Relaxed structures from a DFT study of the etch step (*Ge)(*Si)(*SiF)GeF + HF(g) → (*Ge)(*Si)GeF2 + *SiHF (HF breaking the Ge-Si dimer bond) on Si0.5Ge0.5(100)-(2×1), with one F on each dimer atom

They can include metastable forms, forms that only their symmetry keeps from distorting, and reference structures, such as a clean host or a free molecule. Many lattices were held, and may come from another functional. Learned potentials proposed many of the starting structures, and made any amorphous part.

A slab (9 F, 28 Ge, 17 H and 28 Si atoms), relaxed in r2SCAN+rVV10 with the first 32 atoms held:
82
Lattice="11.0667 0 0 0 11.0667 0 0 0 25" pbc="T T F"
H 3.598 0.842 6.015
H 9.121 0.841 6.005
H 4.704 1.916 6.021
H 10.257 1.954 6.036
H 0.807 3.582 6.037
H 6.372 3.599 6.016
H 1.93 4.685 6.029
H 7.483 4.721 6.046
H 9.133 6.326 6.044
H 3.584 6.371 6
H 4.724 7.489 6.036
H 10.237 7.505 6.044
H 0.831 9.102 6.049
H 6.342 9.119 6.042
H 1.928 10.234 6.016
H 7.467 10.225 6.018
Ge 2.767 0 6.959
Ge 8.3 0 6.959
Si 0 2.767 6.959
Ge 5.533 2.767 6.959
Ge 2.767 5.533 6.959
Si 8.3 5.533 6.959
Si 0 8.3 6.959
Si 5.533 8.3 6.959
Si 1.383 1.383 8.343
Ge 6.917 1.383 8.343
Si 4.15 4.15 8.343
Ge 9.683 4.15 8.343
Si 1.383 6.917 8.343
Si 6.917 6.917 8.343
Ge 4.15 9.683 8.343
Ge 9.683 9.683 8.343
Si 2.723 2.806 9.671
Si 0.051 5.514 9.706
Ge 5.538 5.53 9.73
Ge 2.75 8.284 9.745
Si 8.257 8.3 9.688
Si 5.54 11.054 9.72
Ge 0.005 0.04 9.77
Ge 8.332 2.744 9.79
Ge 4.108 1.391 11.007
Ge 9.663 6.9 11
Si 1.366 4.121 11.124
Si 6.937 4.16 11.08
Si 1.404 9.702 11.086
Si 9.718 1.401 11.225
Ge 4.158 6.923 11.215
Ge 6.901 9.668 11.158
Ge 5.536 2.778 12.401
Si 8.279 5.539 12.386
Ge 11.055 8.319 12.399
Si 2.764 11.063 12.406
Si 0.041 2.761 12.571
Ge 2.735 5.48 12.595
Si 5.529 8.313 12.629
Ge 8.332 11.064 12.615
Si 6.952 6.851 13.841
Si 1.427 1.303 13.859
Ge 9.656 4.215 13.869
Ge 1.291 6.921 13.946
Si 9.755 9.64 13.913
Si 4.107 9.766 13.867
Ge 6.825 1.394 13.954
Ge 4.208 4.102 13.971
Ge 3.269 2.179 15.147
Ge 7.751 3.326 15.122
Si 6.041 5.106 15.129
Ge 8.794 7.775 15.074
Ge 2.217 8.876 15.05
Si 0.458 10.613 15.098
Si 5.013 0.429 15.175
Si 10.523 6.024 15.162
F 5.692 5.546 16.623
F 0.025 10.999 16.582
F 5.523 11.038 16.613
F 2.757 2.715 16.725
F 10.87 5.627 16.666
F 8.289 8.206 16.693
F 2.683 8.512 16.744
F 8.219 2.96 16.767
F 2.817 10.999 17.136
H 2.863 10.078 17.335

A slab (9 F, 28 Ge, 17 H and 28 Si atoms), relaxed in r2SCAN+rVV10 with the first 32 atoms held:
82
Lattice="11.0667 0 0 0 11.0667 0 0 0 25" pbc="T T F"
H 3.598 0.842 6.015
H 9.121 0.841 6.005
H 4.704 1.916 6.021
H 10.257 1.954 6.036
H 0.807 3.582 6.037
H 6.372 3.599 6.016
H 1.93 4.685 6.029
H 7.483 4.721 6.046
H 9.133 6.326 6.044
H 3.584 6.371 6
H 4.724 7.489 6.036
H 10.237 7.505 6.044
H 0.831 9.102 6.049
H 6.342 9.119 6.042
H 1.928 10.234 6.016
H 7.467 10.225 6.018
Ge 2.767 0 6.959
Ge 8.3 0 6.959
Si 0 2.767 6.959
Ge 5.533 2.767 6.959
Ge 2.767 5.533 6.959
Si 8.3 5.533 6.959
Si 0 8.3 6.959
Si 5.533 8.3 6.959
Si 1.383 1.383 8.343
Ge 6.917 1.383 8.343
Si 4.15 4.15 8.343
Ge 9.683 4.15 8.343
Si 1.383 6.917 8.343
Si 6.917 6.917 8.343
Ge 4.15 9.683 8.343
Ge 9.683 9.683 8.343
Si 2.725 2.809 9.672
Si 0.049 5.518 9.708
Ge 5.537 5.528 9.73
Ge 2.751 8.28 9.744
Si 8.262 8.298 9.689
Si 5.546 11.052 9.72
Ge 0.004 0.037 9.767
Ge 8.328 2.745 9.791
Ge 4.115 1.393 11.001
Ge 9.667 6.906 11.012
Si 1.369 4.13 11.124
Si 6.935 4.162 11.086
Si 1.403 9.698 11.08
Si 9.715 1.397 11.219
Ge 4.158 6.918 11.215
Ge 6.91 9.666 11.161
Ge 5.537 2.773 12.412
Si 8.279 5.542 12.392
Ge 0.004 8.319 12.417
Si 2.772 11.056 12.383
Si 0.041 2.759 12.55
Ge 2.727 5.492 12.61
Si 5.533 8.309 12.623
Ge 8.347 11.055 12.625
Si 1.421 1.288 13.817
Si 4.109 9.763 13.842
Ge 9.671 4.213 13.855
Si 6.939 6.846 13.854
Si 9.776 9.642 13.941
Ge 6.846 1.395 13.963
Ge 4.202 4.103 13.98
Ge 1.321 6.956 13.984
Ge 8.817 7.742 15.045
Si 5.008 0.427 15.135
Ge 3.255 2.158 15.111
Ge 7.772 3.331 15.121
Si 6.044 5.092 15.139
Ge 2.267 8.901 15.122
Si 0.489 10.625 15.122
Si 10.551 6.007 15.156
F 0.117 0.11 16.57
F 5.712 5.526 16.638
F 5.373 11.062 16.627
F 2.753 2.538 16.743
F 10.836 5.547 16.653
F 8.419 8.17 16.739
F 2.827 8.527 16.733
F 8.23 2.962 16.768
F 10.93 8.417 17.076
H 10.016 8.418 17.309

A slab (9 F, 28 Ge, 17 H and 28 Si atoms), relaxed in r2SCAN+rVV10 with the first 32 atoms held:
82
Lattice="11.0667 0 0 0 11.0667 0 0 0 25" pbc="T T F"
H 3.598 0.842 6.015
H 9.121 0.841 6.005
H 4.704 1.916 6.021
H 10.257 1.954 6.036
H 0.807 3.582 6.037
H 6.372 3.599 6.016
H 1.93 4.685 6.029
H 7.483 4.721 6.046
H 9.133 6.326 6.044
H 3.584 6.371 6
H 4.724 7.489 6.036
H 10.237 7.505 6.044
H 0.831 9.102 6.049
H 6.342 9.119 6.042
H 1.928 10.234 6.016
H 7.467 10.225 6.018
Ge 2.767 0 6.959
Ge 8.3 0 6.959
Si 0 2.767 6.959
Ge 5.533 2.767 6.959
Ge 2.767 5.533 6.959
Si 8.3 5.533 6.959
Si 0 8.3 6.959
Si 5.533 8.3 6.959
Si 1.383 1.383 8.343
Ge 6.917 1.383 8.343
Si 4.15 4.15 8.343
Ge 9.683 4.15 8.343
Si 1.383 6.917 8.343
Si 6.917 6.917 8.343
Ge 4.15 9.683 8.343
Ge 9.683 9.683 8.343
Si 2.725 2.804 9.673
Si 0.051 5.514 9.706
Ge 5.537 5.532 9.729
Ge 2.75 8.283 9.743
Si 8.256 8.299 9.687
Si 5.542 11.054 9.723
Ge 0.006 0.041 9.767
Ge 8.328 2.745 9.79
Ge 4.11 1.389 11.013
Ge 9.663 6.903 10.999
Si 1.369 4.122 11.123
Si 6.936 4.165 11.081
Si 1.403 9.7 11.081
Si 9.718 1.401 11.22
Ge 4.159 6.924 11.215
Ge 6.904 9.667 11.163
Ge 5.533 2.785 12.406
Si 8.281 5.541 12.386
Ge 11.052 8.324 12.394
Si 2.77 11.047 12.406
Si 0.041 2.76 12.564
Ge 2.719 5.498 12.596
Si 5.529 8.312 12.634
Ge 8.343 11.062 12.615
Si 1.424 1.291 13.843
Si 6.963 6.858 13.844
Ge 6.843 1.402 13.943
Ge 9.668 4.221 13.865
Ge 1.299 6.96 13.946
Si 9.774 9.649 13.919
Si 4.103 9.753 13.881
Ge 4.215 4.144 13.974
Si 5.03 0.431 15.142
Ge 3.296 2.177 15.068
Ge 7.766 3.329 15.118
Si 6.063 5.115 15.14
Ge 8.806 7.784 15.073
Ge 2.241 8.874 15.129
Si 0.475 10.614 15.126
Si 10.538 6.034 15.152
F 11.048 0.01 16.57
F 5.475 0.052 16.622
F 5.715 5.535 16.638
F 10.879 5.623 16.654
F 8.294 8.21 16.692
F 2.707 8.327 16.719
F 2.791 2.528 16.752
F 8.226 2.95 16.763
F 2.684 0.035 17.131
H 2.62 0.954 17.334

A slab (9 F, 28 Ge, 17 H and 28 Si atoms), relaxed in r2SCAN+rVV10 with the first 32 atoms held:
82
Lattice="11.0667 0 0 0 11.0667 0 0 0 25" pbc="T T F"
H 3.598 0.842 6.015
H 9.121 0.841 6.006
H 4.704 1.916 6.021
H 10.257 1.954 6.036
H 0.807 3.582 6.037
H 6.372 3.599 6.017
H 1.93 4.685 6.029
H 7.483 4.721 6.046
H 9.133 6.326 6.044
H 3.584 6.371 6
H 4.724 7.488 6.036
H 10.237 7.505 6.044
H 0.831 9.102 6.049
H 6.342 9.119 6.042
H 1.928 10.234 6.017
H 7.467 10.225 6.018
Ge 2.767 0 6.959
Ge 8.3 0 6.959
Si 0 2.767 6.959
Ge 5.533 2.767 6.959
Ge 2.767 5.533 6.959
Si 8.3 5.533 6.959
Si 0 8.3 6.959
Si 5.533 8.3 6.959
Si 1.383 1.383 8.343
Ge 6.917 1.383 8.343
Si 4.15 4.15 8.343
Ge 9.683 4.15 8.343
Si 1.383 6.917 8.343
Si 6.917 6.917 8.343
Ge 4.15 9.683 8.343
Ge 9.683 9.683 8.343
Si 2.732 2.792 9.669
Si 0.046 5.528 9.707
Ge 5.54 5.526 9.734
Ge 2.755 8.276 9.742
Si 8.276 8.29 9.681
Si 5.534 11.058 9.721
Ge 11.06 0.048 9.768
Ge 8.324 2.749 9.795
Ge 4.104 1.383 11.036
Ge 9.675 6.916 11.035
Si 1.368 4.119 11.089
Si 6.935 4.163 11.1
Si 1.399 9.7 11.063
Ge 6.922 9.667 11.118
Si 9.71 1.407 11.23
Ge 4.159 6.917 11.22
Ge 5.529 2.776 12.43
Si 8.283 5.549 12.407
Ge 0.013 8.36 12.433
Si 2.731 11.034 12.411
Si 0.048 2.785 12.543
Ge 2.724 5.449 12.578
Si 5.579 8.312 12.587
Ge 8.321 11.051 12.603
Si 1.415 1.32 13.823
Si 4.184 9.793 13.793
Ge 9.663 4.215 13.878
Ge 1.267 6.884 13.916
Si 6.957 6.86 13.864
Si 9.754 9.662 13.93
Ge 6.852 1.4 13.971
Ge 4.212 4.126 14.002
Ge 3.257 2.178 15.119
Ge 7.753 3.345 15.127
Ge 8.795 7.796 15.098
Ge 2.892 8.254 15.069
Si 10.986 0.135 15.207
Si 5.015 0.448 15.153
Si 6.052 5.118 15.16
Si 10.513 6.026 15.184
F 9.9 1.241 15.652
F 4.088 7.1 15.653
H 0.548 10.647 16.423
F 2.285 8.951 16.541
F 5.352 11.043 16.637
F 5.84 5.426 16.705
F 10.893 5.632 16.679
F 8.312 8.24 16.72
F 2.724 2.519 16.752
F 8.14 3.055 16.804
